Simulation summary

Si₀.₅Ge₀.₅(100) p(2×2) buckled-dimer surface with 0.8 O atoms nm⁻² adsorbed on the initially clean surface, removal of one surface atom as SiO(g), 1.23 nm² cell; rev-vdW-DF2//r²SCAN+rVV10 (remark: not checked against measurements; a rebuilt layer, which a real surface needn't reach; an upper bound; one random arrangement of the alloy); removal energy (at the easiest site found, with any ligands taken from the surface): 3.37 eV
baddeleyite (ZrO₂), Ti_{Zr}–N_{O}, charge +2, spin 1/2, on the O site with 3 Zr at a mean 2.09 Å, about C1 symmetry, nucleus: Ti with 6 O at 1.92 to 2.28 Å and 1 N at 2.02 Å, part of the defect, 2.02 Å from the atom with the most spin; r²SCAN on HSE06 geometries; net spin on the atom (in its Voronoi cell): -0.036 electrons
4H-SiC, Ptᵢ, 4H polytype, charge +1, spin 1/2, about C1 symmetry, nucleus: Si with 3 C at 1.79 to 2.03 Å and 1 Pt at 2.14 Å, 2.95 Å from the atom with the most spin; HSE06; net spin on the atom (in its Voronoi cell): 0.009 electrons; net s spin on the atom (in its PAW sphere): 0.004 electrons; net p spin on the atom (in its PAW sphere): 0.003 electrons
Si2 Ta1 (space group P6₂22, #180), Bi_{Si}; r2SCAN; Bader charge of Bi: -0.32 e; magnetic moment of Bi: 0 μB; relaxation volume: 13.2 Å³; shortest Bi-Ta distance: 2.71 Å; shortest Bi-Si distance: 2.73 Å
C₂H₅ on Cl-precovered Mo(110) (8.9 Cl/nm²), 1.12 nm² cell; rev-vdW-DF2; shortest bond from adsorbate C to surface Mo: 2.34 Å; shortest bond from adsorbate H to surface Mo: 2.12 Å; longest C-H bond length within the adsorbate: 1.13 Å; C-C bond length within the adsorbate: 1.54 Å
low-cristobalite SiO₂ (101) facet terminated by single silanols at 4.9/nm², surface O atom (bonded to H and Si, and to Ga of the adsorbate; donating an H bond to O; 0.1 Å below the adsorbate-free surface's top heavy atom) beside the adsorbed product of the step O-GaMe2* + O3 → O-GaMe(OOOMe)* (earlier: GaMe3 binds at O-H and loses Me as CH4), coverage 0.61 per nm²; PBEsol ΔSCF on r²SCAN+rVV10 geometries (remark: its lab check passed, but had no case like this; the product may have lower forms); core-level O 1s binding energy (from the vacuum level of the adsorbate-free surface, calibrated to one measured line): 539.31 eV; core-level O 1s binding-energy shift (relative to the substrate's own line): 1.37 eV
1T-PtSe₂-monolayer-supported Mg6 cluster, lowest heaped or upright form; r²SCAN+rVV10; shortest Mg-Mg distance within the cluster: 2.82 Å; shortest distance to a surface Se atom: 2.59 Å; net Hirshfeld spin moment on the cluster: 0.0 μB; adhesion energy against the free cluster frozen in this shape (positive if bound): 5.79 eV
cubic In₂O₃, Mo_{In}, C2-symmetric In site, charge +2, 1 unpaired electron, no free-carrier scattering, 1e20 defects/cm³; PBEsol (partly with r²SCAN force constants) + T-matrix and Boltzmann transport (remark: the same calculation in r2SCAN missed its lab check on dopants that give free carriers; the defect's scattering is probably a little low; leaves out scattering by the defect's spin or reorientation; the force constants are rough; sensitive to a small gap between the defect's levels); lattice thermal conductivity at 300 K (with only the defect's force-constant change): 11.3 W/(m K)
Os (space group P6₃/mmc, #194), Mg impurity; optB86b-vdW on r²SCAN geometries (remark: the same calculation in r2SCAN missed its lab check on differences between solutes); equilibrium activation energy of diffusion by vacancies, from its most stable site: 6.03 eV
regular Si-O bond near the interface of SiO₂ on Si(001), 0.7 Å into the amorphous SiO2 from interface 1, total charge 0, reaction: Si-O + NH3 → Si-NH2 + H-O; r²SCAN + transition-state theory with a kT/h prefactor (remark: one path at one site in one model; the bonds that change differ from those named; more than one step, with one saddle converged; not checked against measurements); log10 of the zero-point-corrected forward rate per second (at 125 °C): -16.6; log10 of the zero-point-corrected forward rate per second (at 400 °C): -4.3; log10 of the zero-point-corrected reverse rate per second (at 125 °C): 4.5; log10 of the zero-point-corrected reverse rate per second (at 400 °C): 8.1
regular Ge–Ge bond near the Ge(001)/GeO₂ interface, 1.1 Å into the Ge from interface 1, total charge 0, reaction: Ge-Ge + HCl → Ge-Cl + H-Ge; RPBE (remark: one path at one site in one model; may include a change elsewhere in the stack; an end point may not be fully relaxed; not checked against measurements); forward barrier: 1.71 eV
NH₂ overlayer on Ti₅Si₃(0001) with both Si and Ti exposed, 1.44 nm² cell; r²SCAN+rVV10//rev-vdW-DF2 (remark: not checked against measurements; run without spin, with rev-vdW-DF2's change with spin added); mean formation energy per adsorbate (11.1 per nm², against NH3(g) and H2(g)): -0.49 eV
near-interfacial oxygen vacancy in the Al₂O₃/Ge(001) system, 6.0 Å into the amorphous Al2O3 from interface 2, the lower (001) face of Ge against Al2O3, at a site bonded to 3 Al; TASK (remark: one site in one model; one charge is only metastable; includes a wider rearrangement of the stack; not converged with the cell's size; a lower structure may be missing; the same calculation in HSE06 missed its lab check); transition level above valence band of Ge (+2/+1): 1.24 eV
atomic N adsorbed on GaN(0001), with H on three in four of the top Ga atoms, coverage 0.95 per nm²; r²SCAN+rVV10 (remark: the slab has an unscreened polarization field; at best metastable, as a reacted form is lower in r2SCAN+rVV10; a bond of the surface opens); deformation energy of the surface: 2.27 eV; interaction energy of the deformed adsorbate and surface: -3.70 eV; nonlocal dispersion term of the adsorption energy: -0.11 eV; zero-point energy change on adsorption: 0.11 eV; highest harmonic wavenumber of the adsorbate: 1049 cm-1
Ru(0001) with no preadsorbed species, band of the C-H stretch of CH3 bonded to N (the highest in wavenumber of 7 such; 2 modes per cell) at the reacting site after the step Ta(NMe2)5 → Ta(NMe2)4* + NMe2*, 1.0 nm² cell; r²SCAN+rVV10 (remark: the product may have lower forms); mean length of the stretching bonds: 1.084 Å; Cartesian force constant between the bond's two atoms (along the bond): 31.2 eV/Å²
the gas-phase protolysis WOF4 + CH3CH2OH → WO(CH3CH2O)F3 + HF; transition-state theory with Eckart tunneling on CCSD(T)//ωB97X-D3(BJ) (remark: the same calculation in ωB97M-V missed its lab check on rates; overstated, as the saddle lies below the reactants; its basis overbinds saddles with such heavy atoms, so the barrier is probably too low); log10 of the rate constant in cm³ molecule⁻¹ s⁻¹ (100 °C, high-pressure limit): -13.5; log10 of the rate constant in cm³ molecule⁻¹ s⁻¹ (200 °C, high-pressure limit): -13.7; log10 of the rate constant in cm³ molecule⁻¹ s⁻¹ (300 °C, high-pressure limit): -13.9; log10 of the rate constant in cm³ molecule⁻¹ s⁻¹ (400 °C, high-pressure limit): -13.9
Si₃H₈ adsorbed on a silicon-terminated Mo₃Si(110) slab precovered with 17.0 oxygen atoms per nm², 1.35 nm² cell; rev-vdW-DF2 (remark: the surface itself rearranges; the layer rearranges into a lower form than its reference; an adsorbed state may be short-lived; it may split as it lands; the layer has a lower arrangement that the search missed; the search may have missed a lower arrangement of the layer; may include a further rebuilding of the surface); net Bader charge on the adsorbate: 0.12 e; work function change on adsorption: -0.59 eV; highest harmonic wavenumber of the adsorbate: 2191 cm-1
uncovered (111) face of CoSi₂ with a terminal silicon–cobalt–silicon trilayer, surface Si atom (bonded to 4 Co and Si, and to Ti of the adsorbate; 1.5 Å below the adsorbate-free surface's top heavy atom) beside reacted TiBr4 (split into Br3Ti (on Co and Si) and Br (on Co and Si)), coverage 0.91 per nm²; RPBE ΔSCF on r²SCAN+rVV10 geometries (remark: its lab check passed, but had no case like this; other products may be lower); core-level Si 2p3/2 binding energy (from the Fermi level, calibrated to one measured line): 99.62 eV; core-level Si 2p3/2 binding-energy shift (relative to the substrate's own line): 0.12 eV
[TaO(C₅H₇O₂)₂(OH)] species in an aqueous medium, octahedral, singlet, ligand bound by 4 carbonyl O; ligand, in any protonation state: acetylacetonate; ωB97M-V/SMD//B3LYP-D4 with 12 explicit outer waters; total intrinsic atomic orbital charge on the outer waters: -0.19 e
solid C12H37B2N5Si2 (SMILES CN(C)B(N[Si](C)(C)C)N(B(N(C)C)N(C)C)[Si](C)(C)C), molecular crystal, space group P21/c, 4 formula units per primitive cell; rev-vdW-DF2; density: 1.079 g/cm³; lattice constant along the unique axis: 11.670 Å; lowest optical phonon wavenumber at Γ: 26 cm-1
Ta (space group Im3̄m, #229), yttrium diffusing by the vacancy mechanism, on Ta's site, paired with a vacancy of Ta; PBEsol on r²SCAN geometries (remark: not checked against measurements; may not be converged with the cell's size); solute-vacancy binding energy (positive if they attract): 1.11 eV
yttrium- and antimony-doped TiO₂ anatase (1 Y and 1 Sb in place of titanium in 16 formula units), lowest arrangement found, stress-free, space group C2, the ideal anatase cell's axes a ≤ b, single domain at 0 K and fixed strain; PBEsol (remark: the same calculation in r2SCAN+rVV10 missed its lab check; the cell is polar, so this may be a frozen ferroelectric's response); lowest principal static permittivity: 25.0; middle principal static permittivity: 57.6; highest principal static permittivity: 60.6
MoSi2 (space group I4/mmm), interstitial P, another low site, P next to 4 Si and 3 Mo, host Si displaced off the lattice sites, 0.73 Å from the nearest ideal Si site; r2SCAN (remark: not checked against measurements); relative energy (above r2SCAN's most stable site, which has P next to 4 Si and 4 Mo; without zero-point energy): 0.03 eV
freestanding (101)-oriented Hf₀.₅Zr₀.₅O₂ thin film 8 cation layers thick, cut from the ferroelectric orthorhombic Pca2_1 phase, polar axis c, Hf and Zr in alternate planes, with 1 HCl taken up on each face per 37 Å² cell; r²SCAN on r²SCAN+rVV10 geometries (remark: not checked against measurements; includes the effect of the field from its faces' net charge; the bare film is only metastable; it may have no barrier to the lower form; only metastable); energy change from the bare film (per HCl taken up, negative if favorable): -2.690 eV